DFT results

HSE06 hybrid DFT gives a pair made of substitutional Mg on the Si site and substitutional N on the O site in alpha-quartz silica (space group P3₂21, no. 154) (charge -1, spin 1, about C1 symmetry, nucleus: N with 1 Si at 1.76 Å and 1 Mg at 2.12 Å, part of the defect and with the most spin) a net p spin on the atom (in its PAW sphere) of 1.158 electrons.
HSE06 hybrid DFT gives a missing Ge atom in argutite (germanium dioxide) (charge -3, spin 1/2, about C1 symmetry, nucleus: O with 3 Ge at 1.87 to 1.91 Å, 2.65 Å from the atom with the most spin) a net p spin on the atom (in its PAW sphere) of 0.017 electrons.
HSE06 hybrid DFT predicts that Sn on Hf's site next to a vacancy of O in monoclinic HfO2 (space group P21/c) (charge +1, spin 1/2, on the O site with 3 Hf at a mean 2.08 Å, about C1 symmetry, nucleus: O with 3 Hf at 2.14 to 2.21 Å and 1 Sn at 2.18 Å, 2.18 Å from the atom with the most spin) (remark: this charge is never the stable one) has a net p spin on the atom (in its PAW sphere) of 0.069 electrons.
HSE06 hybrid DFT predicts that substitutional Al on the Si site in hafnium silicate (space group I4₁/amd, no. 141) (charge +1, spin 1, about C2 symmetry, nucleus: O with 1 Si at 1.63 Å and 2 Hf at 2.11 to 2.32 Å, 2.75 Å from the atom with the most spin, mean of 2 alike) (remark: a lower, rearranged state exists) has a net p spin on the atom (in its PAW sphere) of 0.032 electrons.
HSE06 hybrid DFT gives C on Si's site in β-Si3N4 (space group P63/m) (charge -3, spin 1/2, about C1 symmetry, nucleus: N with 1 C at 1.45 Å and 2 Si at 1.74 Å, 1.45 Å from the atom with the most spin) (remark: this charge is never the stable one) a net p spin on the atom (in its PAW sphere) of 0.030 electrons.
HSE06 hybrid DFT gives a pair made of substitutional N on the O site and a missing O atom in corundum (alumina) (charge +2, spin 1/2, about C1 symmetry, nucleus: O with 4 Al at 1.86 to 2.03 Å, 2.5 Å from the atom with the most spin) a net p spin on the atom (in its PAW sphere) of 0.022 electrons.
HSE06 hybrid DFT gives substitutional Ni on the Ga site in beta-gallium oxide (space group C2/m, no. 12) (charge 0, spin 1/2, on the Ga site with 6 O at a mean 2.00 Å, about C1 symmetry, nucleus: O with 2 Ga at 1.85 to 1.96 Å and 1 Ni at 1.91 Å, 1.91 Å from the atom with the most spin) a net p spin on the atom (in its PAW sphere) of -0.015 electrons.
HSE06 hybrid DFT gives O on C's site next to interstitial O in 4H-SiC (space group P63mc) (4H polytype, charge +1, spin 1/2, on the hexagonal site of C, about Cs symmetry, nucleus: O with 3 Si at 1.75 to 1.80 Å, part of the defect, 2.75 Å from the atom with the most spin) (remark: this charge is never the stable one) a net p spin on the atom (in its PAW sphere) of 0.029 electrons.
HSE06 hybrid DFT gives substitutional Fe on the In site in cubic indium oxide (charge +1, spin 2, on the In site with 6 O at a mean 2.19 Å, about C2 symmetry, nucleus: O with 1 Fe at 1.87 Å and 3 In at 2.29 to 2.39 Å, 1.87 Å from the atom with the most spin, mean of 2 alike) a net p spin on the atom (in its PAW sphere) of -0.029 electrons.
HSE06 hybrid DFT predicts that O on the N site in sinoite (disilicon dinitride oxide) (charge 0, spin 1/2, about C1 symmetry, nucleus: N with 3 Si at 1.71 to 1.75 Å, 1.75 Å from the atom with the most spin, mean of 2 alike) (remark: this charge is never the stable one) has a net p spin on the atom (in its PAW sphere) of 0.035 electrons.
HSE06 hybrid DFT predicts that a gallium–oxygen divacancy in IGZO (space group P2/m, no. 10) (Ga and Zn ordered in rows, charge 0, spin 1/2, on the O site with 2 Ga and 2 Zn at a mean 1.99 Å, about C1 symmetry, nucleus: O with 1 Ga at 1.88 Å and 1 Zn at 1.99 Å, with the most spin) has a net p spin on the atom (in its PAW sphere) of 0.667 electrons.
HSE06 hybrid DFT predicts that a pair made of substitutional Li on the Zn site and a missing Zn atom in wurtzite zinc oxide (charge -2, spin 1/2, about C1 symmetry, nucleus: O with 2 Zn at 1.97 Å and 1 Li at 1.98 Å, with the most spin) has a net p spin on the atom (in its PAW sphere) of 0.714 electrons.
HSE06 hybrid DFT gives interstitial Ti in wurtzite GaN (space group P63mc) (charge +3, spin 1/2, about Cs symmetry, nucleus: N with 1 Ti at 1.83 Å and 3 Ga at 1.98 to 2.05 Å, 1.83 Å from the atom with the most spin) a net p spin on the atom (in its PAW sphere) of -0.029 electrons.
HSE06 hybrid DFT predicts that an interstitial C atom in wurtzite aluminum nitride (space group P6₃mc, no. 186) (charge 0, spin 1, about Cs symmetry, nucleus: N with 1 C at 1.31 Å and 2 Al at 1.81 to 1.86 Å, 1.31 Å from the atom with the most spin) (remark: the ground state is unsure) has a net p spin on the atom (in its PAW sphere) of 0.426 electrons.